Computed values

| Crystal | Space group | System | Functional | Remark | Result |
|---|---|---|---|---|---|
| BaRuZnGa2 | #123 | - | r2SCAN | - | N_5d(E_F) of Ba in states/(eV·Ba atom) 0.58; N_4d(E_F) of Ru in states/(eV·Ru atom) 0.23; N_3d(E_F) of Zn in states/(eV·Zn atom) 0.008; N_4s(E_F) of Ga in states/(eV·Ga atom) 0.007; N_4p(E_F) of Ga in states/(eV·Ga atom) 0.19 |
| NiO2F | #2 | - | r2SCAN+U+rVV10 | - | elastic constant C44 12.5 GPa; elastic constant C55 16.5 GPa; elastic constant C66 46.3 GPa; elastic constant C14 0.3 GPa; elastic constant C15 -0.5 GPa; elastic constant C16 0.0 GPa |
| V2Fe | #139 | - | r2SCAN | With all its spins parallel, the crystal lies 12 meV per spin above this order in r2SCAN, which is far less than in the model. So its spins don't follow the model, and none of these values can be relied on | site-averaged V spin moment (incl. induced contributions) 1.37 Bohr magnetons; site-averaged Fe spin moment (incl. induced contributions) 2.02 Bohr magnetons |
| lutetium scandate (LuScO3) | #185 | - | r2SCAN | - | effective mass of electrons 0.98 mₑ |
| Ca2Cr2O7 | P-1 | - | r2SCAN+U | - | volume magnetization μ_0M 0.16 T |
| MgFeV(P2O7)2 | #1 | - | r2SCAN+U | - | B/G 1.58; longitudinal speed of sound 6.52 km s⁻¹; transverse sound velocity 3.82 km s⁻¹; mean acoustic wave velocity 4.23 km s⁻¹; Debye temperature 545 K; lower limit of lattice thermal conductivity 1.5 W/mK |
| La3AuN | #46 | - | r2SCAN+rVV10 | - | L* value 76; colour parameter a* -3; CIE b* 10; C* (CIELAB color) 10 |
| Sr2Pt5Au5 | #47 | - | r2SCAN | - | 450 nm reflectance 54 %; 550 nm reflectance 57 %; 633 nm reflectance 58 %; 650 nm reflectance 58 % |
| Sc3Co2RuSn3 | #189 | - | r2SCAN | - | electronic DOS at the Fermi energy 0.57 per eV per atom |
| CsRuSe2 | #15 | 99Ru Mössbauer spectrum | r2SCAN+rVV10 | - | isomer shift at Ru nuclei with respect to a metallic Ru absorber -0.40 mm/s; e²qQ for Ru -0.95 mm/s; ruthenium electric field gradient (V_zz) -12.3 ×10²¹ V/m²; (V_xx − V_yy)/V_zz at the Ru site 0.07 |
| Cs2Ac2NpS6 | #12 | - | r2SCAN+rVV10 shifted to the HSE06 gap | - | direct absorption edge (α = 1 μm⁻¹) 2.89 eV; computed excess of the optical onset over the energy gap 0.07 eV; direct absorption edge (α = 10 μm⁻¹) 3.99 eV; direct optical absorption coefficient α at λ = 589 nm 0.00 per μm; limiting efficiency of a 0.5-micrometre-thick solar cell based on the direct absorption spectrum 3.8 % |
| Cs2HgTe2 | #139 | - | r2SCAN+rVV10 shifted to the HSE06 gap | - | ordinary refractive index at 589 nm 1.88; refractive index along the c axis at 589 nm 2.62 |